Computed values

With HSE06, we obtain for Ba4Sn3GeO12 (space group P1) (remark: doubtful: the cell and its end members may not have kept one structure) a mixing energy relative to BaGeO₃ and BaSnO₃ in the P212121 structure of 13.13 meV/atom.